crystal, space group, method, remark, energy of mixing from Ta2Ru3 and Nb2Ru3 in the I4/mmm structure [meV/atom]
TaNbRu3, Cmcm, LDA, doubtful: it includes the strain energy of another functional's geometry, 0.630